r2SCAN predicts that AsGdO3 in P21/c has a net magnetic moment μ of 1.40 μB per atom. r2SCAN predicts that EuIrP in P213 has a net magnetic moment μ of 2.28 μB per atom. r2SCAN gives CdCuF6 in R-3 a net magnetic moment μ of 0.12 μB per atom. r2SCAN predicts that CoMn2Zn in P4mm has a net magnetic moment μ of 0.25 μB per atom. r²SCAN+U predicts that CuLa2O10Ti3 in I-4m2 has a net magnetic moment μ of 0.00 μB per atom. r2SCAN gives AuC2SnV4 in P-6m2 a net magnetic moment μ of 0.00 μB per atom. r2SCAN gives Bi2O8Pd3 in C2/m a net magnetic moment μ of 0.00 μB per atom. r²SCAN+U predicts that La2O6ScV in P21/c has a net magnetic moment μ of 0.00 μB per atom. r2SCAN predicts that CrH6K2Li in P-3m1 has a net magnetic moment μ of 0.00 μB per atom. r2SCAN gives MnP3Rh4Y2 in P-4m2 a net magnetic moment μ of 0.00 μB per atom. r2SCAN gives Fe2La3Si4 in C2/m a net magnetic moment μ of 0.00 μB per atom. r2SCAN predicts that CrMn2SnN in P4/mmm has a net magnetic moment μ of 0.00 μB per atom. r²SCAN+U predicts that Cl6Cs2LiNp in Fm-3m has a net magnetic moment μ of 0.40 μB per atom. r2SCAN gives Co3FeS4 in P-43m a net magnetic moment μ of 0.38 μB per atom. r2SCAN predicts that Ag3V4O12 in P1 has a net magnetic moment μ of 0.00 μB per atom. r²SCAN+U predicts that CdCsF6Mo in Imma has a net magnetic moment μ of 0.00 μB per atom. r2SCAN predicts that CCoGe2MnY2 in Cm has a net magnetic moment μ of 0.00 μB per atom. r2SCAN gives B2CeEu2N4 in Immm a net magnetic moment μ of 1.50 μB per atom. r²SCAN+rVV10 predicts that CsCoScTe3 in Cmcm has a net magnetic moment μ of 0.00 μB per atom. r²SCAN+rVV10 predicts that Ca3P in P21/m has a net magnetic moment μ of 0.00 μB per atom. r²SCAN+U gives CsF6KPu in P-31c a net magnetic moment μ of 0.44 μB per atom. r²SCAN+rVV10 gives CrSe3Sn in P21/m a net magnetic moment μ of 0.00 μB per atom. r²SCAN+U gives Br6InRbU in P-31c a net magnetic moment μ of 0.22 μB per atom. r²SCAN+U predicts that Mg2Mn3O8 in R-3m has a net magnetic moment μ of 0.69 μB per atom. r²SCAN+U gives NbO4W in Cmmm a net magnetic moment μ of 0.00 μB per atom. r2SCAN predicts that FeSn2Y in P-1 has a net magnetic moment μ of 0.00 μB per atom. r2SCAN predicts that MoTe2Zr6 in P-62m has a net magnetic moment μ of 0.13 μB per atom. r2SCAN gives MgNi8 in I4/mmm a net magnetic moment μ of 0.52 μB per atom. r²SCAN+U gives Ni3O6Pt in P21/c a net magnetic moment μ of 0.40 μB per atom. r2SCAN gives Au3Pd6Pt2 in P-1 a net magnetic moment μ of 0.20 μB per atom. r²SCAN+U predicts that MnO4V2 in P1 has a net magnetic moment μ of 0.00 μB per atom. Experiment gives MnO4V2 (spinel, Fd-3m) a saturation moment per atom of 0.293 μB. r2SCAN gives Ir2PdTi3 in P4/mmm a net magnetic moment μ of 0.23 μB per atom.